Calculations on cubic La₃YAl₄O₁₂ in Im-3m, No. 229 with PBEsol yield a conduction-band effective mass of 0.50 mₑ.

With PBEsol, we obtain for BaGeO3 in P63/mmc a conduction-band effective mass of 0.35 mₑ.

With vdW-DF2, we obtain for a freestanding sheet of rhombohedral boron nitride (3 layers) a conduction-band effective mass of 0.52 mₑ.

Calculations on BaCaZr2O6 in I-42m with PBEsol yield a conduction-band effective mass of 0.99 mₑ.

With PBEsol, we obtain for orthorhombic CuAgZn₄In₂Se₈ in Amm2, No. 38 a conduction-band effective mass of 0.04 mₑ.

Calculations on tetragonal Cs₂SiCl₅F in I4mm, No. 107 with PBEsol yield a conduction-band effective mass of 0.66 mₑ.

With PBE+D3(BJ), we obtain for a freestanding sheet of rhombohedral WSSe in R3m, No. 160 (3 layers) (remark: doubtful) a conduction-band effective mass of 0.68 mₑ.

With r2SCAN, we obtain for triclinic HfGe₃Si₄O₁₆ in P1, No. 1 a conduction-band effective mass of 0.61 mₑ.

With PBE, we obtain for SiSbAsO7 in P63 a conduction-band effective mass of 0.50 mₑ.

Calculations on a freestanding sheet of monoclinic TiSn₂S₆ in C2/m, No. 12 (2 layers) with LDA yield a conduction-band effective mass of 0.59 mₑ.

Calculations on monoclinic ordered Sn₀.₅Ge₀.₅SeS in P2/m, No. 10 with r2SCAN+D3(BJ) yield a conduction-band effective mass of 0.44 mₑ.

Calculations on monoclinic ordered Si₁.₅Ge₁.₅N₄ in C2, No. 5 with r2SCAN+rVV10 yield a conduction-band effective mass of 0.37 mₑ.

With vdW-DF-cx, we obtain for a freestanding sheet of monoclinic ordered W₀.₅Mo₀.₅Te₂ in Cm, No. 8 (1 layer) a conduction-band effective mass of 0.44 mₑ.

With PBEsol, we obtain for Al3P2As in P3m1 a conduction-band effective mass of 0.32 mₑ.

Calculations on cubic ordered Sc₀.₇₅In₀.₂₅N in Pm-3m, No. 221 with PBE yield a conduction-band effective mass of 0.31 mₑ.

With GLLB-SC, we obtain for Mo4S3Te4Se in Pm a conduction-band effective mass of 0.61 mₑ.

Calculations on trigonal Ga₂BAl₃As₆ in P31m, No. 157 with PBEsol yield a conduction-band effective mass of 0.08 mₑ.

Calculations on TlInAl2Br8 in P-1 with LDA (remark: doubtful) yield a conduction-band effective mass of 0.77 mₑ.

With PBE, we obtain for monoclinic In₂GaAl₃P₆ in Cm, No. 8 (remark: doubtful) a conduction-band effective mass of 0.32 mₑ.

With PBE, we obtain for trigonal AgCuCl₂ in P3m1, No. 156 a conduction-band effective mass of 0.20 mₑ.

With r2SCAN, we obtain for orthorhombic YSc₂InAlN₅ in Imm2, No. 44 a conduction-band effective mass of 0.35 mₑ.

Calculations on monoclinic ordered Al₀.₇₅In₀.₂₅P₀.₅Sb₀.₅ in Cm, No. 8 with PBEsol yield a conduction-band effective mass of 0.25 mₑ.

With r2SCAN, we obtain for BaSrHfTiO6 in Pmmm a conduction-band effective mass of 0.71 mₑ.

Calculations on rhombohedral ordered Al₀.₅In₁.₅O₃ in R3, No. 146 with PBEsol+D3 yield a conduction-band effective mass of 0.21 mₑ.

With LDA, we obtain for monoclinic ordered H₂Mg₀.₅Cd₀.₅O₂ in C2/m, No. 12 a conduction-band effective mass of 0.36 mₑ.

With r2SCAN, we obtain for a freestanding sheet of monoclinic MoSeTe in Cm, No. 8 (2 layers) a conduction-band effective mass of 0.55 mₑ.

With LDA, we obtain for monoclinic Na₃Li₃Cl₄Br₂ in C2/m, No. 12 a conduction-band effective mass of 0.37 mₑ.

With rVV10, we obtain for a freestanding sheet of monoclinic Pb₅SnO₆ in Pm, No. 6 (1 layer) a conduction-band effective mass of 0.49 mₑ.

With PBE, we obtain for BaPbTiSnO6 in Imm2 (remark: doubtful) a conduction-band effective mass of 1.97 mₑ.

Calculations on rhombohedral ordered Mg₀.₅Zn₀.₅Ge₀.₅Si₀.₅O₃ in R3, No. 146 with PBE+D3(BJ) yield a conduction-band effective mass of 0.32 mₑ.

Calculations on triclinic ordered Al₀.₇₅In₀.₂₅P₀.₅As₀.₅ in P1, No. 1 with PBE yield a conduction-band effective mass of 0.36 mₑ.

Calculations on a freestanding sheet of monoclinic BiSbS₃ in Cm, No. 8 (1 layer) with r2SCAN+D3(BJ) yield a conduction-band effective mass of 0.29 mₑ.